Calculated properties

B1 magnesium monoxide(001) surface, d_slab = 10.5 Å / PBE+D3(BJ) / ionization energy 5.25 eV; vs experiment: MgO (Fm-3m): ionisation energy 9.1 eV (UPS)
Zr2TeSSe2, two-dimensional (2D) nanosheet / r2SCAN+rVV10 (remark: doubtful: the step to a band edge, which was taken from another method's bands, may not hold here) / ionization energy 5.22 eV
HfO2 [P42/nmc], (100) surface, 3.6 Å film / DFT-PBE / ionization energy 6.23 eV
In4P3As(010) surface [Cm], d_slab = 6.3 Å / HSE06@PBE / ionization energy 5.79 eV
matlockite-type BaFCl [P4/nmm], (100) surface, 11.1 Å film / DFT (LDA) / ionization energy 6.36 eV
HgZnTe2 [R3m], (11-20) surface, 8.9 Å film / DFT (LDA) / ionization energy 5.18 eV
GeSiO4(001) surface [P21/c], d_slab = 7.0 Å / HSE06@PBE / ionization energy 8.52 eV
strontium difluoride, thin (111)-oriented layer, thickness: approx. 10 Å / revPBE+D3(BJ) / ionization energy 7.58 eV
baddeleyite (zirconium oxide), (001)-oriented surface, d_slab = 10.4 Å / DFT-PBE / ionization energy 7.01 eV
rock-salt caesium chloride(001) surface [Fm-3m], d_slab = 13.8 Å / PBEsol+D3(BJ) / ionization energy 5.78 eV; vs experiment: CsCl (Pm-3m): ionisation energy 7.71 eV (photoelectric threshold)
WO2 [P63/mmc], sheet, 1 layer / rev-vdW-DF2 / ionization energy 6.69 eV
In3GaTe4 [I-42m], (100) surface, 4.1 Å film / DFT-PBEsol / ionization energy 4.89 eV
MoSeTe [R3m], two-dimensional (2D) nanosheet, 3L / PBE+D3(BJ) (remark: doubtful) / ionization energy 3.54 eV
Cs2MoTlF6(110) surface [Fm-3m], d_slab = 13.5 Å / DFT-PBE / ionization energy 3.02 eV
orthorhombic LaGaO3 [Pnma], (100) surface, 5.5 Å film / DFT-PBE / ionization energy 5.35 eV
Ge4Te3Se, two-dimensional (2D) nanosheet / HSE06@PBE / ionization energy 4.51 eV
Sb2Se2Te [R3m], sheet, 1 layer / PBE+D3(BJ) (remark: doubtful) / ionization energy 4.91 eV
SnGeSeTe(110) surface [P4mm], d_slab = 8.9 Å / TPSS / ionization energy 4.37 eV
rock-salt zinc monoxide(001) surface, d_slab = 10.7 Å / PBE+D3(BJ) / ionization energy 5.06 eV; vs experiment: ZnO (P63mc): ionisation energy 7.3 eV (n-type, photoelectric emission)
chalcopyrite zinc tin antimonide(110) surface, d_slab = 4.4 Å / DFT-PBEsol / ionization energy 4.80 eV
InGaSe2 [P3m1], two-dimensional (2D) nanosheet, 2L / PBE0@PBE (remark: doubtful) / ionization energy 6.10 eV
InAlSb2 [P3m1], (11-20) surface, 8.9 Å film / DFT-r2SCAN / ionization energy 5.13 eV
N-melilite (Y2Si3N4O3), (100)-oriented surface, d_slab = 7.6 Å / DFT-PBEsol / ionization energy 4.41 eV
lonsdaleite (carbon) [P63/mmc], (0001)-oriented surface, H-passivated thin film, t = 10.4 Å / DFT-PBE / ionization energy 3.26 eV
magnesium orthostannate(100) surface [Pbam], d_slab = 10.4 Å / DFT-HSE06 / ionization energy 7.67 eV
cadmium dichloride [P-4m2], two-dimensional (2D) nanosheet, layer count 1 / PBE0@PBE / ionization energy 9.35 eV
wurtzite aluminum monophosphide(10-10) surface [P63mc], d_slab = 16.8 Å / DFT-PBE / ionization energy 5.68 eV
BeCdSn2P4(100) surface [I-4], d_slab = 14.2 Å / DFT-PBE / ionization energy 4.71 eV
PbSnO2(11-20) surface [R3m], d_slab = 3.8 Å / DFT-PBE / ionization energy 4.56 eV
MnP2SnS6 [C2], two-dimensional (2D) nanosheet, layer count 1 / rev-vdW-DF2 / ionization energy 5.69 eV
TiSSe, Fe substituting for Ti in a sheet, 8.33% Fe / DFT-PBEsol / ionization energy 6.12 eV
rubidium hexafluorostannate(IV) [P-3m1], (10-10)-oriented surface, d_slab = 21.4 Å / DFT-PBEsol / ionization energy 7.14 eV